Computed values

- pyrochlore yttrium dititanate(110): r²SCAN+rVV10 surface energy 1.5 J/m²
- orthorhombic scandium osmium phosphide (ScOsP) (Ima2, orthorhombic): r2SCAN meta-GGA (remark: with spin-orbit coupling) energy above competing phases 54 meV/atom